{"formula": "YNi2Al2", "sg": "I4/mmm", "case": "neutral Al interstitial, 30-atom cell, from the pure elements", "xc": "MS-PBEl", "remark": "doubtful: it includes the strain energy of another functional's geometry", "formation enthalpy [eV]": 2.2}
{"formula": "CoNi2Pd2", "sg": "I4/mmm, #139", "case": "v_Pd^{×} center, 25-atom cell", "xc": "r²SCAN", "average outward displacement of the defect's nearest neighbors [Å]": -0.047, "largest displacement of a host atom [Å]": 0.127}
{"formula": "NTa (110)", "sg": "I41md, #109", "case": "13.3 Å film", "xc": "HSE06", "calculated E_g^dir [eV]": 1.008}
{"formula": "AgCuGa2Se2Te2", "sg": "C2, #5", "xc": "B3LYP", "calculated E_gap [eV]": 1.2}
{"formula": "ordered InSe0.5S0.5", "case": "two-dimensional structure", "xc": "r2SCAN+D3(BJ)-ATM", "VBM depth below vacuum [eV]": 6.4}
{"formula": "Ge3Hf5", "sg": "P63/mcm, #193", "xc": "optB88-vdW", "electronic DOS in a window of about ±0.4 eV centered on the Fermi energy [states/eV per atom]": 0.495}
{"formula": "O2S2SnSr2", "sg": "C2/m, #12", "xc": "HSE06", "formation energy per atom [eV per atom]": -2.0}
{"formula": "CaSn2SrZn2 (11-20)", "sg": "P3m1, #156", "case": "4.7 Å film", "xc": "HSE06", "remark": "doubtful: it includes the strain energy of another functional's geometry", "surface energy σ [J m-2]": 0.8}
{"formula": "Ti2TaGe2", "sg": "P4/mbm", "xc": "AM05", "remark": "doubtful: it includes the strain energy of another functional's geometry", "formation energy per atom [eV per atom]": -0.7}
{"formula": "Al3Ga2P4Sb", "sg": "Cm, #8", "xc": "PBEsol", "calculated E_gap [eV]": 0.7}
{"formula": "F6InRh", "sg": "R-3, #148", "case": "Ru_Rh center, 1 in 4", "xc": "mBJ", "net spin magnetisation per cell [Bohr magnetons]": 1, "largest atomic spin magnetic moment [Bohr magnetons]": 0.904}
{"formula": "ZrPt4S5Se5", "sg": "Cm", "xc": "HSE06+D3(BJ)", "calculated E_g^dir [eV]": 1.370, "harmonic average of the effective mass of holes over crystal directions [m0]": 2.224}
{"formula": "CaP", "sg": "P-62m", "case": "As substituting for P (site 2 of 2), 1 in 36", "xc": "r²SCAN", "calculated maximum gap around the Fermi energy [eV]": 0.589, "calculated energy of the lowest unoccupied state relative to the highest occupied state [eV]": 0.589}
{"formula": "N4RuTiZr2", "sg": "P21/m, #11", "xc": "PBEsol", "wavenumber of the lowest-lying optical phonon at the Brillouin zone centre (negative if imaginary) [1/cm]": 105.1}
{"formula": "Br4KPdRb", "sg": "Pmmm, #47", "case": "I_Br center, 1 in 16", "xc": "HSE06", "calculated maximum gap around the Fermi energy [eV]": 2.587, "calculated energy of the lowest unoccupied state relative to the highest occupied state [eV]": 2.587}
{"formula": "CoSiZr (100)", "sg": "Pnma, #62", "case": "6.4 Å film", "xc": "r²SCAN", "⟨d_NN⟩ [Å]": 2.350, "slab thickness between the outermost nuclei [Å]": 5.808, "smallest interatomic separation [Å]": 2.201}
{"formula": "Mg8Pd2Sn3 (100)", "sg": "Cmmm, #65", "case": "13.0 Å film", "xc": "r²SCAN", "electron work function [eV]": 3.9}
{"formula": "Nb12Cu3Pb", "sg": "Fm-3", "xc": "r2SCAN+SOC", "remark": "doubtful: it includes the strain energy of another functional's geometry", "enthalpy of mixing ΔH_mix from the Pm-3n end members Nb3Cu and Nb3Pb [meV per atom]": 33.42}
{"formula": "CdPb2S3 (001)", "sg": "Immm, #71", "case": "18.2 Å film", "xc": "LAK", "E_vac − E_CBM [eV]": 3.4}
{"formula": "MgAgAs-type AuErSn", "case": "Li_i^{×} center, 24-atom cell", "xc": "PBEsol", "remark": "doubtful: the run may have ended in a false, metastable or unconverged electronic or spin state", "electronic DOS in a window of about ±0.4 eV centered on the Fermi energy [states/eV per atom]": 1.913}
{"formula": "Cr3Au5", "sg": "Cmmm", "xc": "HSE06", "remark": "not the ground state", "formation energy per atom [eV per atom]": -0.1}
{"formula": "Cd6Se5Te", "sg": "Pmm2, #25", "case": "v_Cd^{×} center (site 4 of 4), 24-atom cell", "xc": "HSE06", "remark": "doubtful: the moment doesn't fit the electron count, so bands are partly filled on this k-mesh", "calculated maximum gap around the Fermi energy [eV]": 1.070, "calculated energy of the lowest unoccupied state relative to the highest occupied state [eV]": 0.000, "net spin magnetisation per cell [Bohr magnetons]": 1.5, "largest atomic spin magnetic moment [Bohr magnetons]": 0.271}
{"formula": "Au2Nb", "sg": "I4/mmm, #139", "case": "Zr_Nb center, 1 in 9", "xc": "PBEsol", "substitutional energy [eV]": -1.0}
{"formula": "Hf2S8SnZr", "sg": "Pm, #6", "case": "two-dimensional structure, 1 layer", "xc": "r2SCAN+rVV10", "VBM depth below vacuum [eV]": 6.8}